ordered Al0.25In0.5Ga0.25P0.75Sb0.25 (space group Pm), -0.8% biaxial strain in the (001) plane / TASK / computed Eg^dir 1.356 eV